Simulation summary

* Ge4SSe2Te (space group Pm), neutral Te-on-S antisite, 32-atom cell, from the pure elements: DFT (LDA) (remark: doubtful: it includes the strain energy of another functional's geometry) ΔE<sub>f</sub> 0.59 eV
* CoAl (space group R-3m), neutral Al-on-Co antisite, 32-atom cell, Co-rich: DFT-PBEsol ΔE<sub>f</sub> 0.78 eV
* ordered MgSn<sub>0.5</sub>Ge<sub>0.5</sub>O<sub>3</sub> (space group R3, no. 146), neutral O monovacancy (site 2 of 2), 40-atom cell, from the pure elements: MACE-MPA-0 (machine-learned potential) ΔE<sub>f</sub> 4.89 eV
* Al<sub>6</sub>NbW (space group P4/mmm, no. 123), neutral Nb monovacancy, 32-atom cell, from the pure elements: PET-OMAD-S (machine-learned potential) ΔE<sub>f</sub> 2.47 eV
* Ba₂HfNbO₆ (space group P4/mmm), neutral Ba vacancy, 30-atom simulation cell, with respect to the elemental phases: DFT-PBEsol ΔE<sub>f</sub> 2.92 eV
* Cl<sub>6</sub>LaY (space group P-6, no. 174), neutral H interstitial defect, 24-atom cell, from the pure elements: DFT-PBEsol ΔE<sub>f</sub> 2.65 eV
* ordered W<sub>0.25</sub>Mo<sub>0.75</sub>SSe (space group P3m1, no. 156), neutral Se monovacancy (site 1 of 4), 36-atom cell, from the pure elements: PET-OMAD-S+D3(BJ) (machine-learned potential) ΔE<sub>f</sub> 3.08 eV
* MgGeSSe (space group R3m), neutral Ge vacancy, 28-atom cell, from the pure elements: DFT-PBEsol (remark: doubtful: it includes the strain energy of another functional's geometry) ΔE<sub>f</sub> 0.98 eV
* ordered Ge<sub>0.5</sub>Si<sub>2.5</sub>C (space group Amm2, no. 38), neutral H interstitial defect, 32-atom cell, from the pure elements: r²SCAN+rVV10 (remark: doubtful: it includes the strain energy of another functional's geometry) ΔE<sub>f</sub> 1.08 eV
* ordered In<sub>0.5</sub>Ga<sub>0.25</sub>Al<sub>0.25</sub>N (space group P3m1, no. 156), neutral In monovacancy (site 1 of 2), 32-atom cell, from the pure elements: DFT-PBE ΔE<sub>f</sub> 5.62 eV
* Ge<sub>7</sub>Si<sub>4</sub>Sn (space group P3m1, no. 156), neutral Si on the Ge site (site 4 of 7), 48-atom cell, from the pure elements: MACE-MPA-0 (machine-learned potential) ΔE<sub>f</sub> 0.07 eV
* GeSi11 (space group C2), neutral Si vacancy (site 1 of 6), 36-atom cell, Si-rich: DFT-PBE ΔE<sub>f</sub> 3.47 eV
* HfSSe, neutral S-on-Se antisite in a sheet, 36-atom cell, from the pure elements: PET-OMat-S (machine-learned potential) ΔE<sub>f</sub> -0.38 eV
* Ag<sub>3</sub>AsCa<sub>3</sub>P<sub>2</sub> (space group P3, no. 143), neutral native Ag interstitial, 27-atom cell, from the pure elements: rSCAN (remark: doubtful: it includes the strain energy of another functional's geometry) ΔE<sub>f</sub> 4.25 eV
* α-PbO2-type O<sub>2</sub>Ti, neutral Li interstitial defect, 24-atom cell, O-rich: DFT-r2SCAN ΔE<sub>f</sub> -1.01 eV
* Ir<sub>2</sub>Sr (space group Fd-3m, no. 227), neutral N interstitial defect, 24-atom cell, Sr-rich: LAK (remark: doubtful: it includes the strain energy of another functional's geometry) ΔE<sub>f</sub> 0.42 eV